Simulation summary

NbMnGe [P-62m, #189], neutral V_Nb center, under niobium-rich conditions by DFT-r2SCAN -> defect formation energy 2.33 eV
CaMg3SiN4 [I41/a, #88], neutral V_Mg center, 16f (0.02, 0.09, 0.06), under magnesium-rich growth conditions by DFT-r2SCAN -> defect formation energy 5.06 eV
Sc2S3 [Fddd], neutral S vacancy, site 16e at 0.37 0.12 0.12, S-rich by DFT-r2SCAN -> defect formation energy 3.84 eV
Cu2Cr3HfS8 [Pmna], neutral Cu vacancy, Cu-rich by DFT-r2SCAN -> defect formation energy 1.48 eV
orthorhombic strontium hafnate [Pnma, #62], neutral V_Hf center, under hafnium-rich conditions by DFT-r2SCAN -> defect formation energy 16.72 eV
Ba2BiInSe5 [Cmc21, #36], neutral V_Bi center, under bismuth-rich conditions by r2SCAN+rVV10 -> defect formation energy 3.41 eV
monoclinic indium vanadate [C2/m, #12], neutral Vac_V center, Wyckoff 4i, x = 0.27, y = 0, z = 0.91, vanadium-rich growth by DFT-r2SCAN -> defect formation energy 12.01 eV
Ca2CuFeO3Se [P4/nmm, #129], neutral V_Se center, under selenium-rich conditions by DFT-r2SCAN (remark: Another defect let the crystal relax to a form that is 2 meV per atom lower, so the crystal is unstable at 0 K, and these numbers are for the undistorted form) -> defect formation energy 2.73 eV
hP12-WB2 [P63/mmc], neutral W vacancy, W-rich by DFT-r2SCAN -> defect formation energy 1.60 eV
CuGaO2 (copper gallium oxide) [Pna21, #33], neutral V_O center, 4a site (0.06, 0.6, 0.61), O-rich conditions by DFT-r2SCAN -> defect formation energy 2.68 eV
E-phase Mg3Cr2Al18, neutral V_Al center, 96g (0.06, 0.06, 0.33), aluminum-rich growth by DFT-r2SCAN -> defect formation energy 0.84 eV
SrPdP [P63/mmc, #194], neutral V_P center, under phosphorus-rich conditions by DFT-r2SCAN -> defect formation energy 2.72 eV
Sr5Nb5O17 [Pnnm, #58], neutral V_Sr center, 4g (0.49, 0.09, 0), strontium-rich growth by DFT-r2SCAN -> defect formation energy 3.26 eV
Hf4FeIr3 [I4/mmm, #139], neutral V_Ir center, lattice site 4e, (x, y, z) = (0, 0, 0.25), at the Ir-rich chemical potential by DFT-r2SCAN -> defect formation energy 1.66 eV
Ti4GeSi3 [P21/m, #11], neutral V_Ti center, lattice site 2e, (x, y, z) = (0.37, 0.25, 0.34), at the Ti-rich chemical potential by DFT-r2SCAN -> defect formation energy 3.07 eV
Y3ScO6 [Ia-3], neutral O vacancy, O-rich by DFT-r2SCAN -> defect formation energy 6.91 eV
Ni3P [Pnma], neutral Ni vacancy, site 8d at 0.17 0.06 0.62, Ni-rich by DFT-r2SCAN -> defect formation energy 0.69 eV
DyRh2Si2 [I4/mmm, #139], neutral V_Dy center, under dysprosium-rich conditions by DFT-r2SCAN -> defect formation energy 4.38 eV
CdZn3S4 [P-43m, #215], neutral V_Cd center, under cadmium-rich conditions by DFT-r2SCAN -> defect formation energy 4.15 eV
SrZn2Ge2 [I4/mmm, #139], neutral V_Ge center, under germanium-rich conditions by DFT-r2SCAN -> defect formation energy 1.09 eV
ScRuP [P-62m, #189], neutral V_Sc center, under scandium-rich conditions by DFT-r2SCAN -> defect formation energy 3.42 eV
CuCr2Se4 [Fd-3m, #227], neutral V_Se center, under selenium-rich conditions by DFT-r2SCAN -> defect formation energy 2.14 eV
CaLu2O4 [Pnma, #62], neutral V_Ca center, under calcium-rich conditions by DFT-r2SCAN -> defect formation energy 8.05 eV
In(TeO3)F [P21/c, #14], neutral V_F center, under fluorine-rich conditions by r2SCAN+rVV10 -> defect formation energy 4.92 eV
SrCo2As2 [I4/mmm, #139], neutral V_As center, under arsenic-rich conditions by DFT-r2SCAN -> defect formation energy 3.24 eV
Dy2CuB8O16 [P21/c, #14], neutral V_Cu center, under copper-rich conditions by DFT-r2SCAN -> defect formation energy 3.81 eV
Sc5Pd4Ag [P4/mmm, #123], neutral V_Pd center, 2h site at (0.5, 0.5, 0.1), Pd-rich conditions by DFT-r2SCAN -> defect formation energy 2.18 eV
V5Se4 [C2/m], neutral V vacancy, site 4i at 0.41 0 0.07, V-rich by DFT-r2SCAN -> defect formation energy 0.51 eV
BaHo2PdO5 [P4/mbm], neutral Ho vacancy, Ho-rich by DFT-r2SCAN -> defect formation energy 11.49 eV
Sr6YMn(BO3)6 [P-1, #2], neutral V_Sr center, Wyckoff 2i, x = 0.27, y = 0.65, z = 0.16, strontium-rich growth by r2SCAN+U -> defect formation energy 7.82 eV
La6Ni2Pd [Immm], neutral Pd vacancy, site 2d at 0.5 0 0.5, Pd-rich by DFT-r2SCAN -> defect formation energy 2.07 eV
TbHg [Pm-3m, #221], neutral V_Tb center, under terbium-rich conditions by DFT-r2SCAN -> defect formation energy 1.66 eV